Computed values

DFT-r2SCAN run on K2PbCr2O8 [R-3m, #166] finished: atomic volume = 15.0 Å³ per atom
the Bethe-Salpeter equation (on r2SCAN's bands) run on Rb2GaBrF4 [P4/mmm, #123] finished: Bethe-Salpeter binding energy E_b of the first singlet exciton = 0.600 eV, exciton singlet–triplet splitting = 4.1 meV
an independent-particle absorption spectrum (r2SCAN, shifted to HSE06's gap) run on BiAuO2 [P21/m], gap: HSE06, wavelength: 589, thickness: 500 finished: theoretical absorption onset offset E_onset − E_g = 0.66 eV, spread of the absorption onset energy E_onset between polarisations = 0.54 eV, linear absorption coefficient at a wavelength of 589 nm = 0.00 per μm, maximum theoretical power conversion efficiency (PCE) of a solar absorber layer 500 nm thick = 8.6 %
DFT-r2SCAN run on NaGeSbO5 [C2/c, #15] finished: net magnetic moment μ = 0.00 μB per atom